Cu$_2$ScAlCl$_8$ [C2] by PBEsol+D3(BJ)-ATM (remark: doubtful) -> hole effective mass m$_h$* harmonically averaged over directions 4.382 m_e
La$_4$P$_3$Se [I4/mmm] by SevenNet-0 (machine-learned potential) -> atomic volume 27.9 Å³/atom